Simulation summary

w-AlN, sodium on the aluminum site, charge +1, spin 3/2, about C3v symmetry, nucleus: Al with 4 N at 1.86 to 1.90 Å, 3.22 Å from the atom with the most spin, mean of 3 alike
functional: DD-PBE0 on HSE06 geometries
quadrupole coupling constant CQ(²⁷Al): -2.87 MHz
Voronoi spin population of the atom: -0.003 electrons

sapphire (Al2O3), complex formed by hafnium on the aluminum site and lanthanum on the aluminum site, charge +2, spin 1/2, about C1 symmetry, nucleus: Al with 6 O at 1.78 to 2.03 Å, 1.97 Å from the atom with the most spin
functional: PBEsol on HSE06 geometries
quadrupole coupling constant CQ(²⁷Al): 5.22 MHz
Voronoi spin population of the atom: -0.005 electrons